Computed values

orthorhombic cesium lithium antimonide CsLi2Sb (No. 59), temperature: 300, carriers: electrons, doping: 19
functional: strained cells' stresses (r²SCAN+rVV10)
longitudinal modulus M passed to AMSET: 32 GPa